First-principles data

formula & system & functional & remark & basal-plane static dielectric constant at fixed strain & ε33^S (static) \\
\hline
Dy-doped wurtzite AlN with Dy on 4.17% of cation sites & no applied stress, one SQS realization with cell contents Al₄₆Dy₂N₄₈ & hybrid DFT (HSE06) & - & 8.06 & 9.60 \\
wz-GaN:Mg,Ti with 4.17% Mg and 4.17% Ti as percentages of all cation sites & no applied stress, one SQS realization with cell contents Ga₄₄Mg₂Ti₂N₄₈ & DFT (r2SCAN) & not checked against measurements & 9.90 & 11.11 \\
wurtzite AlN with B on 25% of the cation sites, with the dopants filling whole columns along c & stress-free, Al36B12N48 cell & r2SCAN+rVV10 & - & 8.88 & 9.87 \\
wz-AlN:Ca,Ti with 4.17% Ca and 4.17% Ti as percentages of all cation sites & no applied stress, one SQS realization with cell contents Al₄₄Ca₂Ti₂N₄₈ & DFT (PBEsol) & - & 8.85 & 10.78 \\
hexagonal wurtzite Al₀.₇₅Sc₀.₂₅N with a cation-site Zn fraction of 8.33% and an anion-site O fraction of 8.33% & no applied stress, one SQS realization with cell contents Al₃₂Sc₁₂Zn₄N₄₄O₄ & DFT (PBEsol) & - & 9.79 & 13.47 \\
wz-GaN:Mg,Zr with 12.5% Mg and 12.5% Zr as percentages of all cation sites & no applied stress, one SQS realization with cell contents Ga₃₆Mg₆Zr₆N₄₈ & DFT (r2SCAN) & not checked against measurements & 10.47 & 13.20 \\
wz-AlN:Mg,Hf with 4.17% Mg and 4.17% Hf as percentages of all cation sites & no applied stress, one SQS realization with cell contents Al₄₄Mg₂Hf₂N₄₈ & hybrid DFT (HSE06) & - & 7.97 & 9.77 \\
Sc-doped wurtzite GaN with Sc on 41.7% of cation sites & (0001) film, +3% epitaxial strain, one Ga₂₈Sc₂₀N₄₈ SQS supercell & DFT (LDA) & not checked against measurements & 11.95 & 18.75 \\